We ran GW (G0W0 from r²SCAN) on WMoSe2Te2 (space group Cm) and found that its theoretical direct gap E_g,dir is 1.393 eV.
When the (11-20) surface of RbLi2BiCl6 (space group R-3) (13.1 Å film) is calculated with EV93 (remark: doubtful: the cells may differ in a second way, such as a distortion that only some of them made, so their differences needn't come from the stated change), the theoretical direct gap E_g,dir is 3.424 eV.
When the (010) surface of Mg2CdSe3 (space group Cc) (12.7 Å film) is calculated with N12-SX, the theoretical direct gap E_g,dir is 3.203 eV.
We ran HSE12 on the (010) surface of Ba2GeNAs (space group P21/m) (4.2 Å film) and found that its theoretical direct gap E_g,dir is 1.405 eV.